DFT results

| formula | symmetry | system | functional | formation energy [eV] |
|---|---|---|---|---|
| W2SSeTe2 | P3m1 | neutral point defect S_Se, relative to the pure elements, supercell of 24 atoms | r2SCAN+rVV10 | -0.44 |